Computed values

When vanadium substituting for silicon complexed with an interstitial hydrogen atom in 4H-silicon carbide (4H polytype, charge -1, spin 1/2, on the hexagonal site of Si, about Cs symmetry, nucleus: V with 1 H at 1.66 Å and 4 C at 1.97 to 2.07 Å, part of the defect and with the most spin) is calculated with HSE06 (remark: not checked against measurements; a mean over unlike nuclei or directions; the sign means little, as η is near 1), the quadrupole coupling eQVzz/h of ⁵¹V is 10.4 MHz and the field-gradient asymmetry η is 0.91.